Computed values

formula & system & functional & remark & Fermi level, counted upwards from the conduction band minimum, at which the ion takes two electrons and parts into a neutral O vacancy and a distant ion (charge +1) [eV] \\
\hline
F on O's site in amorphous InGaZnO4 of low density (4.75 g/cm³) & at an O site originally bonded to Ga at 1.88 Å, Zn at 2.01 Å, In at 2.26 Å, In at 2.45 Å & DD-PBE0 & a learned potential made the glass; not checked against measurements; one site in one model; includes a lasting rearrangement of the glass & 0.02 \\
F_O defect in a-In-Ga-Zn-O with a cation ratio of In:Ga:Zn = 2:1:3 & O site whose first coordination shell was In at 2.10, 2.10 and 2.26 Å plus Zn at 2.17 Å & HSE06 & a learned potential made the glass; not checked against measurements; one site in one model & 1.11 \\
Cl on O's site in amorphous Ga-Zn oxide (Ga:Zn = 2:1) & mean over sites & HISS & a learned potential made the glass; not checked against measurements & -0.24 \\
F_O defect in a-In-Ga-Zn-O with a cation ratio of In:Ga:Zn = 3:1:2 & at an O site with original In–O bond lengths of 2.07, 2.13 and 2.15 Å & r2SCAN & a learned potential made the glass; not checked against measurements; one site in one model; includes a lasting rearrangement of the glass & 1.10 \\
Cl-doped amorphous In-Zn-O (one Cl_O, In:Zn = 5:1) & at an O site with original In–O bond lengths of 2.04, 2.07 and 2.11 Å & HSE06 (relaxed in HSE06) & a learned potential made the glass; not checked against measurements; one site in one model; it settled at another place or with other bonds & 1.01 \\
F_O defect in a-In-Ga-Zn-O with a cation ratio of In:Ga:Zn = 2:3:1 & O site coordinated by one Ga (1.86 Å), one Zn (2.05 Å) and two In (2.10, 2.30 Å) in the pristine host & HSE06 & a learned potential made the glass; not checked against measurements; one site in one model & 0.51 \\
Cl_O defect in a-In-Ga-Zn-O with a cation ratio of In:Ga:Zn = 2:1:2 & O site coordinated by one Zn (1.88 Å), one Ga (2.07 Å) and two In (2.16, 2.34 Å) in the pristine host & HSE06 & a learned potential made the glass; not checked against measurements; one site in one model; includes a lasting rearrangement of the glass & 0.79 \\
Cl_O defect in a-In-Ga-Zn-O with a cation ratio of In:Ga:Zn = 4:2:3 & O site coordinated by one Ga (1.82 Å), two Zn (1.97, 2.02 Å) and one In (2.26 Å) in the pristine host & HISS & a learned potential made the glass; not checked against measurements; one site in one model; includes a lasting rearrangement of the glass & 0.07 \\
F_O defect in a-In-Ga-Zn-O with a cation ratio of In:Ga:Zn = 2:1:1 & site: O, original bonds: O–Ga 1.83 Å, O–Ga 1.88 Å, O–In 2.12 Å & r2SCAN & a learned potential made the glass; not checked against measurements; one site in one model & 0.84 \\
Cl_O defect in a-In-Ga-Zn-O with a cation ratio of In:Ga:Zn = 3:2:1 & O site, d(O–Ga) = 1.88, 1.89 Å and d(O–In) = 2.25, 2.29 Å in the pristine structure & DD-PBE0 & a learned potential made the glass; not checked against measurements; one site in one model; includes a lasting rearrangement of the glass & 0.37 \\
F_O defect in a-In-Ga-Zn-O with a cation ratio of In:Ga:Zn = 1:3:6 & site: O, original bonds: O–Ga 1.82 Å, O–Ga 1.90 Å, O–Zn 2.02 Å & HSE06 (relaxed in HSE06) & a learned potential made the glass; not checked against measurements; one site in one model & -0.08 \\
Cl on O's site in amorphous In-Ga-Zn oxide (In:Ga:Zn = 1:3:2) & mean over sites & r2SCAN & a learned potential made the glass; not checked against measurements & 0.24 \\
F-doped amorphous In-Zn-O (one F_O, In:Zn = 1:2) & at an O site with original Zn–O bond lengths of 1.88, 1.92, 1.94 and 2.12 Å & HISS & a learned potential made the glass; not checked against measurements; one site in one model & 0.42 \\
F_O defect in a-In-Ga-Zn-O with a cation ratio of In:Ga:Zn = 1:2:1 & O site, original bond lengths 1.84 Å (Ga), 1.92 Å (Zn), 2.10 Å (In) & r2SCAN & a learned potential made the glass; not checked against measurements; one site in one model; includes a lasting rearrangement of the glass & 0.92 \\
Cl_O defect in a-In-Ga-Zn-O with a cation ratio of In:Ga:Zn = 10:1:1 & site: O, original bonds: O–Ga 1.86 Å, O–Ga 1.87 Å, O–Zn 1.97 Å & HSE06 & a learned potential made the glass; not checked against measurements; one site in one model & 1.54 \\
Cl on O's site in amorphous In-Ga oxide (In:Ga = 2:1) & at an O site originally bonded to Ga at 1.85 Å, In at 2.17 Å, In at 2.18 Å, Ga at 2.23 Å & r2SCAN & a learned potential made the glass; not checked against measurements; one site in one model & 0.70 \\
Cl_O defect in a-In-Ga-Zn-O with a cation ratio of In:Ga:Zn = 1:1:4 & O site with Ga–O = 1.84 Å, Zn–O = 1.99, 2.25 Å and In–O = 2.18 Å before defect formation & HSE06 & a learned potential made the glass; not checked against measurements; one site in one model & 0.16 \\
Cl on O's site in amorphous In-Ga oxide (In:Ga = 1:5) & at an O site originally bonded to Ga at 1.89 Å, Ga at 1.93 Å, Ga at 2.06 Å, Ga at 2.28 Å & HISS & a learned potential made the glass; not checked against measurements; one site in one model; includes a lasting rearrangement of the glass; a lower form of another sort isn't counted & -0.08 \\
F-doped amorphous In-Zn-O (one F_O, In:Zn = 1:3) & O site, d(O–Zn) = 1.97, 1.99, 2.06 Å and d(O–In) = 2.22 Å in the defect-free cell & DD-PBE0 & a learned potential made the glass; not checked against measurements; one site in one model & 0.69 \\
Cl_O defect in a-In-Ga-Zn-O with a cation ratio of In:Ga:Zn = 1:4:1 & O site, original bond lengths 1.82 Å (Ga), 1.96 Å (Zn), 2.08 Å (In) & DD-PBE0 & a learned potential made the glass; not checked against measurements; one site in one model & -0.27 \\
F-doped amorphous Ga-Zn-O (one F_O, Ga:Zn = 1:1) & O site, d(O–Ga) = 1.85, 1.89 Å and d(O–Zn) = 2.12, 2.25 Å in the pristine structure & HSE06 (relaxed in HSE06) & a learned potential made the glass; not checked against measurements; one site in one model & 0.21 \\